magnesium molybdenum oxide Mg₆Mo₂O₉ (P3̄1m) by HSE06 => cell volume per atom 10 Å3/atom
Mg₂VSe₄F (Pm) by r2SCAN+rVV10 => formation enthalpy -1.5 eV atom⁻¹